Computed values

Crystal & Space group & Method & Result \\
\hline
K$_4$Y$_3$PuSe$_8$ & R$\bar{3}$m & r2SCAN+rVV10 & ab-plane effective electron mass 6.2 m_e \\
ordered Ba$_{0.8}$Ca$_{0.2}$Se & R$\bar{3}$m & r2SCAN+rVV10 & principal EFG component V$_{zz}$ at the Ca site 0.97 ×10²¹ V/m²; Ca quadrupolar asymmetry parameter η$_Q$ 0.00; magnitude of the Ca quadrupole coupling constant 0.953 MHz; highest nuclear quadrupole resonance frequency of calcium 0.204 MHz \\
CaPd$_4$Sn$_2$ & I4/mcm & DFT-r2SCAN & shortest Pd–Sn bond length 2.66 Å; shortest Ca–Pd bond length 3.14 Å \\
Sc$_2$Ru$_3$Ir & P6$_3$/mmc & DFT-r2SCAN & g(E$_F$) 0.82 per eV per atom \\